First-principles data

Lu2H3Br2 in No. 166
functional: r²SCAN+rVV10
lowest principal plasma energy: 1.09 eV
flat-surface absorptance averaged over the solar spectrum: 70 %
negative of the ratio of the real to the imaginary part of the permittivity at 633 nm: 0.00
R(633 nm): 16 %
VLT of a 10 nm film: 73 %

antifluorite K2O in No. 225
functional: HSE06
calculated smallest valence-to-conduction band separation at the same k-point: 3.66 eV

BaPdPtO4 in No. 62
functional: r2SCAN
magnetization M: 0.00 μ_B/atom

LuRuH in No. 123
functional: isotropic Eliashberg theory in PBEsol
isotropic Eliashberg T_c: 0.0 K

KZn4SnAs2 in No. 166
functional: PBEsol
intrinsic (phonon-limited) resistivity along the easy transport direction at 300 K: 28.04 μΩ·cm
maximum-to-minimum directional resistivity ratio: 197.37
phonon contribution to the electrical resistivity at 77 K (Ziman formula): 9.44 μΩ·cm
temperature coefficient of resistivity (TCR) due to electron-phonon scattering at 300 K: 0.34 % per K
Drude relaxation time at 300 K: 8.2 fs
Drude plasma frequency ω_p from PBEsol: 3.76 eV

YbPb2 in No. 65
functional: r2SCAN
theoretical density: 11.34 g cm⁻³
energy above the convex hull of competing phases: 22 meV atom⁻¹
cohesive energy: 3.02 eV/atom
DOS at E_F: 0.62 per eV per atom

Ge3TeI2Br2 in No. 5
functional: r²SCAN, of the electrons alone
refractive index: 2.750
n_max − n_min: 0.913

Li2MgSn in Fm-3m
functional: phonons alone in PBEsol, at 300 K
electron mean free path at 300 K: 11.9 nm

PaPtP in No. 194
functional: PBEsol
theoretical density: 13.66 g cm⁻³
DOS at E_F: 0.47 per eV per atom

NaLuGe in No. 216, temperature: 300, grain: 50
functional: Boltzmann equation in PET-MAD, on a structure that the potential relaxed and DFT didn't
average lattice thermal conductivity at 300 K from the Boltzmann transport equation with a machine-learned potential: 15.23 W/(m K)
MLIP-BTE lattice thermal conductivity κ_L in the best-conducting direction at 300 K: 15.23 W/(m K)
phonon thermal conductivity κ_ph in the direction where it is lowest, from the Boltzmann equation with an ML potential at 300 K: 15.23 W/(m K)
highest-to-lowest directional ratio of lattice thermal conductivity κ_l at 300 K obtained by solving the BTE with a machine learning potential (MLP): 1.00
κ_L,avg (300 K, isotopically pure, BTE, MLIP): 15.39 W/(m K)
average phonon broadening relative to mode frequency at 300 K from the BTE with a machine-learning force field: 1.9 %

KZn4AsTe3 in No. 186
functional: r2SCAN
magnetization M: 0.00 μ_B/atom

PdTl in No. 194
functional: r²SCAN, for the best-conducting or the mean polarisation
lowest plasmon excitation energy (polarization-averaged or polarized along the best-conducting direction): 8.32 eV